First-principles data

Bi4Te3SeS2 (Cm, #8) by HSE06+D3 → mean interatomic distance between tellurium and its 3 nearest neighbouring atoms 3.012 Å, mean interatomic distance between selenium and its 3 nearest neighbouring atoms 2.845 Å
intermetallic V2Ru (I4/mmm, #139), Fe_Ru defect, 1 in 9 by MACE-MPA-0 (machine-learned potential) → substitution energy 0.7 eV